[HSE06-D3(BJ)//r2SCAN+rVV10] hydroxylated monoclinic HfO2(-111), with 2.3 terminal OH and 2.3 bridging OH per nm², reaction O-H* + SiI4 → O-SiI3* + HI (first ligand exchange), 1.31 nm² cell (remark: r2SCAN+rVV10 missed its lab check on barriers; a higher saddle may lie on the way; the reference surface relaxed to a lower form; the saddle may be that of another motion; the surface rearranged as it relaxed): activation barrier from an intermediate = 0.77 eV, relative energy of the TS (separated reactants = 0) = -1.69 eV, barrier for the reverse step from an intermediate = 1.26 eV, effective activation barrier E_eff (maximum height of any state above any preceding state, desorption included) = 1.35 eV
[DFT (r2SCAN)] amorphous Ga-Zn-O with Ga:Zn = 1:2, O atom (bonded to 1 Ga and 3 Zn; 2.74 Å from the defect) at an O vacancy holding one H (charge -1; as H on metal; the missing O was bonded to 1 Ga and 3 Zn; nearest metals Ga at 1.8 Å, Zn at 2.1 Å, Zn at 2.2 Å, Zn at 2.8 Å and Zn at 3.2 Å) (remark: such values missed their lab check; a learned potential made the glass; metals trap two of the electrons, and in HSE06 such forms are almost never as stable as charge +1): ¹⁷O quadrupolar coupling constant C_Q = 2.82 MHz, asymmetry parameter of the nuclear quadrupole interaction = 0.83
[DFT (PBEsol)] Ca-doped antipolar orthorhombic Pbca ZrO2 with 6.25% Ca on the cation sites and 3.12% charge-compensating O vacancies on the O sites, epitaxial constraint: polar phase (001), biaxial strain 0%, orientation of lowest energy for this phase, 1 SQS, Zr30Ca2O62 (remark: not checked against measurements; the polar phase is strongly distorted): energy relative to the polar orthorhombic Pca2_1 film = -4.6 meV per formula unit
[DFT (r2SCAN)] SiO2 (P42/mnm), rutile-type structure, in tension along [100], other stresses relaxed: minimum acoustic wave modulus ρv_min² (10% strain in tension) = 117.7 GPa
[HSE06 ΔSCF on r2SCAN geometries] baddeleyite (O2Zr), (Ti_Zr–La_Zr) defect complex, charge -1, atom: O with 1 Ti at 1.81 Å, 1 Zr at 2.16 Å and 1 La at 2.35 Å, 1.8 Å from the defect (remark: such values missed their lab check): oxygen 1s core-electron binding energy minus its value at the same site in the defect-free lattice = -0.11 eV, O 1s BE shift referenced to the mean over O sites in the pristine host = -0.36 eV
[HISS] α-Al2O3, In_Al defect, total magnetization (μB): 1 for q = -1, 0 for q = -2 (remark: one charge is never the lowest (negative U); such values missed their lab check): vertical absorption energy for exciting an electron from the defect at charge -2 to the conduction band = 2.81 eV, vertical transition energy for radiative hole capture, initial charge state -2 = 6.63 eV
[r2SCAN+rVV10] Sb 6-atom cluster supported on TiN(111) with a complete F layer occupying the next layer of N sites, most favorable adsorption geometry found, cluster unreacted with the surface (remark: this method missed its lab check; an idealized termination): cluster binding energy per atom with respect to atoms in vacuum (> 0 if bound) = 2.33 eV, reaction energy for dissociation into adsorbed fragments of 4 and 2 atoms = 1.33 eV, reaction energy for dissociation into adsorbed fragments of 3 and 3 atoms = 2.73 eV
[PBEsol ΔSCF on r2SCAN geometries] β-Ga2O3, (Cl_O–Ca_Ga) defect complex, charge 0, on the Ga site with 6 O at 1.94 to 2.07 Å and the O site with 3 Ga at 1.84 to 1.94 Å, atom: Ga with 3 O at 1.80 to 1.82 Å and 1 Cl at 2.24 Å, 2.2 Å from the defect (remark: such values missed their lab check, which had only other elements): gallium 2p core-electron binding energy minus its value at the same site in the defect-free lattice = 0.64 eV, Ga 2p BE shift referenced to the mean over Ga sites in the pristine host = 0.70 eV